Simulation summary

compound & symmetry & functional & remark & E_form [eV/atom] \\
\hline
Y4Ti4Sn3Ge & I4mm, tetragonal & hybrid DFT (HSE06) & doubtful & -0.7 \\